Simulation summary

Compound; Symmetry; Functional; Remark; Total energy minus that of the P4/nmm configuration in which 100% of pairs are unlike [meV/atom]
WMoO6; P4mm, tetragonal; GGA-PBE; doubtful: it includes the strain energy of another functional's geometry; -2.109